Within HSE06 hybrid DFT, TaIrCo4 (F-43m) is found to have a maximum spin magnetic moment on a single atom of 2.143 μ_B. A substitutional Nb impurity at the Al site (site 3 of 3) in aluminum tetraoxycarbide (Cmc2<sub>1</sub>, No. 36) (with 12.5% niobium) was studied in r2SCAN meta-GGA (remark: doubtful: differences from other cells or methods may come from unequal k-meshes, smearings or other settings), where its maximum spin magnetic moment on a single atom equals 0.883 μ_B.